First-principles data

According to DFT (PBEsol), zincblende beryllium selenide ((111) plane strained biaxially by -1.2%) has an energy relative to the unstrained structure of 3.619 meV/atom and a ⟨σ_∥⟩ (tension positive) of -2.405 GPa. According to BEEF-vdW, Ca2MgAsClI2 (Pm) has a lowest zone-center optical phonon frequency (negative if imaginary) of 19.59 1/cm.